| compound | space group | case | theory | remark | result |
|---|---|---|---|---|---|
| BaPb3 | R-3m | (0001) surface plane, 22.9 Å thin film | DFT (PBEsol) | - | mean distance to the nearest neighbour 3.357 Å; distance between the film's outermost nuclei 19.71 Å; shortest distance between two atoms 3.200 Å |
| Hf2Zr3C2N3 | Immm | - | PET-OMAD-S (machine-learned potential) | - | bulk modulus 232 GPa |
| Au5Sn | R32 | Pd substituting for Au (next to 10 Au and 2 Sn), 20% Pd | DFT (PBE) | - | density of states within about 0.4 eV of the Fermi level 0.340 states/eV per atom |
| Pt6GaSn | P4/mmm | - | DFT-LDA | - | density of states within about 0.4 eV of the Fermi level 0.448 states/eV per atom |
| MgCd2Zn2Te5 | R3m | (11-20) surface, 8.9 Å film | DFT (r2SCAN) | - | ionization energy 5.6 eV |
| VCo2NiSi2 | Pmn21 | (100) surface plane, 7.3 Å thin film | DFT (PBE) | doubtful | distance between the film's outermost nuclei 6.115 Å |
| Pt2GeSi | Pmc21 | point defect In(Ge), 1 in every 8 substituted | DFT-LDA | - | substitution energy 0.0 eV |
| Y2TaNbO8 | C2 | neutral Y vacancy (site 1 of 2), 24-atom cell | DFT-LDA | - | net spin moment of the cell 2.998 μB; largest spin moment on one atom 0.612 μB |